Calculated properties

CdTa<sub>3</sub>B<sub>8</sub> (P6/mmm); DFT-HSE06 (remark: without LO-TO splitting); top optical phonon 851 cm-1
NaLiNb<sub>2</sub>S<sub>4</sub> (P-3m1); PET-OMAD-S (machine-learned potential) (remark: without LO-TO splitting); top optical phonon 399 cm-1
LaYInAl (F-43m); DFT-r2SCAN (remark: without LO-TO splitting); top optical phonon 204 cm-1
AgAl<sub>3</sub> (Pmmm); DFT-r2SCAN (remark: without LO-TO splitting); top optical phonon 307 cm-1
WTi<sub>2</sub>Si<sub>6</sub> (C222); PET-OMAD-S (machine-learned potential) (remark: without LO-TO splitting); top optical phonon 397 cm-1
In<sub>2</sub>Al<sub>4</sub>P<sub>3</sub>As<sub>3</sub> (P3m1), under biaxial strain of -1% in the (0001) plane; PET-OMAD-S (machine-learned potential) (remark: without LO-TO splitting); top optical phonon 446 cm-1
BaO3 (Aea2), at 7.5 GPa; PBE0+SOC (remark: without LO-TO splitting); top optical phonon 998 cm-1
Ta<sub>2</sub>Zr<sub>3</sub> (Fmmm); MACE-MPA-0 (machine-learned potential) (remark: without LO-TO splitting); top optical phonon 136 cm-1
TiIr<sub>2</sub>In (I4/mmm); PET-OMAD-S (machine-learned potential) (remark: without LO-TO splitting); top optical phonon 242 cm-1
InGaBP<sub>3</sub> (P6<sub>3</sub>mc), -3% equibiaxial strain in (0001), other strain components zero; DFT-PBEsol (remark: without LO-TO splitting); top optical phonon 699 cm-1
Al<sub>2</sub>RuCu (Fm-3m); PET-OMat-S (machine-learned potential) (remark: without LO-TO splitting); top optical phonon 310 cm-1
SnZnS<sub>2</sub> (R-3m); DFT (LDA) (remark: without LO-TO splitting); top optical phonon 260 cm-1
SnTiSiGeO<sub>7</sub> (P1); DFT-PBEsol (remark: without LO-TO splitting); top optical phonon 907 cm-1
Ba3SrN4Br2 (P1), on the lattice of Ba3SrN4I2; DFT-r2SCAN (remark: without LO-TO splitting); top optical phonon 1258 cm-1
In<sub>4</sub>NP<sub>2</sub>As (P-4m2); PET-OMat-S (machine-learned potential) (remark: without LO-TO splitting); top optical phonon 384 cm-1
CaInAlTe<sub>4</sub> (P4/nbm); PET-MAD-S 1.6 (machine-learned potential) (remark: without LO-TO splitting); top optical phonon 330 cm-1
ZrTe<sub>2</sub>S (P2<sub>1</sub>/m); rVV10 (remark: without LO-TO splitting); top optical phonon 285 cm-1
Ga3AlN4 (R3m); HSEsol+SOC (remark: without LO-TO splitting); top optical phonon 806 cm-1
CsKH<sub>2</sub>I<sub>4</sub> (I422), under an applied pressure of 1 GPa; DFT-HSE06 (remark: without LO-TO splitting); top optical phonon 719 cm-1
In2AlGaS4 (P1), on the lattice of In2AlGaSe4; DFT-PBEsol (remark: without LO-TO splitting); top optical phonon 436 cm-1
CaCu (Pm-3m); PET-OMat-S (machine-learned potential) (remark: without LO-TO splitting); top optical phonon 157 cm-1
CaPd<sub>2</sub>Sn (R-3m); BEEF-vdW (remark: without LO-TO splitting); top optical phonon 212 cm-1
Cd<sub>3</sub>Hg<sub>5</sub>S<sub>6</sub>Se<sub>2</sub> (P3m1); MACE-MPA-0 (machine-learned potential) (remark: without LO-TO splitting); top optical phonon 266 cm-1
α-Ta2C (P-3m1); DFT-r2SCAN (remark: without LO-TO splitting); top optical phonon 654 cm-1
Zn₂AsBr (I-42d), on the lattice of Zn2PBr; DFT-r2SCAN (remark: without LO-TO splitting); top optical phonon 313 cm-1
In<sub>2</sub>SnS (I-42d); PET-OMat-S (machine-learned potential) (remark: without LO-TO splitting); top optical phonon 207 cm-1
OF<sub>2</sub> (I4<sub>1</sub>/amd); r2SCAN+D3(BJ) (remark: without LO-TO splitting); top optical phonon 1017 cm-1
Pb<sub>4</sub>CdS<sub>3</sub>Se<sub>2</sub> (I4mm), under biaxial strain of +2.25% in the (110) plane; DFT-HSE06 (remark: without LO-TO splitting); top optical phonon 230 cm-1
MgCdGe2P3As (P1), +4.5% uniaxial strain along [010]; DFT-r2SCAN (remark: without LO-TO splitting); top optical phonon 369 cm-1
Cu4SnSiS6 (Cm); SevenNet-0+D3(BJ) (machine-learned potential) (remark: without LO-TO splitting); top optical phonon 503 cm-1
BaGeS2 (Pm); DFT-PBEsol (remark: without LO-TO splitting); top optical phonon 344 cm-1
Ba3HfZrTiO9 (P3m1), +1% biaxial strain in the (0001) plane; PET-OMat-S+D3(BJ) (machine-learned potential) (remark: without LO-TO splitting); top optical phonon 759 cm-1